DFT results

- AlN, vacancy–Zn complex (V$_{\mathrm{N}}$–Zn$_{\mathrm{Al}}$), charge +1, spin 1/2, about Cs symmetry, nucleus: N with 4 Al at 1.84 to 1.92 Å, 1.84 Å from the atom with the most spin, mean of 2 alike: r2SCAN on HSE06 geometries (remark: in a test radical the isotropic part was over 25% off the all-electron value) isotropic part of the nitrogen-14 hyperfine tensor 5.82 MHz, dipolar hyperfine coupling T of ¹⁴N (A∥ = A$_{iso}$ + 2T) 1.39 MHz